At the LAK on r2SCAN geometries level, an H atom (neighbours Zn at 1.65 Å (which has 3 O), Zn at 1.72 Å (3 O); nearest O at 2.73 and 2.78 Å) at interstitial H (charge -1; as H on metal; nearest metals Zn at 1.7 Å, Zn at 1.7 Å, Ga at 3.3 Å, Zn at 3.5 Å and In at 3.7 Å) in amorphous InGaZnO4 of low density (5.53 g/cm³) (remark: such values missed their lab check, which had only other elements; a learned potential made the glass; usually not the lowest form at this charge) shows a ²H QCC (C_Q) of 0.059 MHz and a η (EFG) of 0.45.